First-principles data

Within HSE06 ΔSCF, a Si atom (bonded to 3 O at 1.62 to 1.65 Å and 1 Si at 2.49 Å; 1.3 Å from the defect's centre; 3.8 Å into the amorphous SiO2 from the interface) at an O vacancy (charge 0; 3.9 Å into the amorphous SiO2 from the interface) in a stack of SiO₂ film on (11-20)-oriented 4H-SiC (remark: atoms' shifts narrowly missed their lab check; one small model of the interface; the frozen core made Si's shifts 12% too large in test molecules; includes this model's interface dipole) is found to have a core-level Si 2p binding-energy shift (relative to the mean line inside the 4H-SiC without the defect) of 2.13 eV.

Within PBEsol ΔSCF on HSE06 geometries, a Si atom (bonded to 4 O at 1.59 to 1.75 Å; 2.3 Å from the defect's centre; 1.8 Å into the amorphous SiO2 from the interface) at interstitial H (charge +1; 1.4 Å into the amorphous SiO2 from the interface) in a stack of SiO2 on Si(111) (remark: atoms' shifts narrowly missed their lab check; one small model of the interface; the frozen core made Si's shifts 12% too large in test molecules; includes this model's interface dipole) is found to have a core-level Si 2p binding-energy shift (relative to the mean line inside the Si without the defect) of 4.35 eV, an initial-state part of the Si 2p shift (relative to the mean line inside the Si without the defect) of 2.51 eV and a final-state (screening) part of the Si 2p shift (relative to the mean line inside the Si without the defect) of 1.84 eV.